Calculated properties

Within PBEsol, Sc4InAl in P-6m2 is found to have a formation energy of -0.39 eV per atom.

Within SOGGA, Al3Nb2 in Fdd2 (remark: doubtful: it includes the strain energy of another functional's geometry) is found to have a formation energy of -0.31 eV per atom.

BiZnSrNa in F-43m (in the NaSrHgBi lattice) was studied in HSE06, where its calculated E_gap equals 0.41 eV.

Within PBEsol, InCu6Cd in P-6m2 is found to have a volume of 13.4 Å³ per atom.

Within PBEsol, V3Te4 in P63/m is found to have a minimum optical phonon frequency ω_min at the Γ point (imaginary modes negative) of 56.01 cm^-1.

AgPdCa2P2 in P-6m2 (in the Ca2PdCuP2 lattice) was studied in HSEsol+SOC, where its calculated E_gap equals 0.00 eV.

Within PET-OMat-S+D3(BJ) (machine-learned potential), bismuthinite (Bi2S3) in Pnma is found to have a minimum optical phonon frequency ω_min at the Γ point (imaginary modes negative) of 35.80 cm^-1.

Within PET-OMat-S+D3(BJ) (machine-learned potential), Al5As4Sb in I-4m2 is found to have a volume of 24.0 Å³ per atom.

Within HSE06, BiAuCa2 in Fm-3m is found to have a cell parameter a of 7.610 Å, a density ρ of 7.326 g/cm³, a mean nearest-neighbour distance of 3.295 Å, a d_min(Au–first shell) of 3.295 Å and a longest Au–neighbour distance in the first coordination sphere of 3.295 Å.

Within r2SCAN+rVV10, Ti5S2Se6Te2 in P3m1 is found to have a volume of 22.6 Å³ per atom.

Within PBEsol, FeB2O4 in C2/c (remark: not the ground state) is found to have a net spin moment of 0.57 μ_B/atom.

Cd3HgMn2Te6 in P3m1 was studied in r2SCAN (remark: not the ground state), where its net spin moment equals 0.83 μ_B/atom.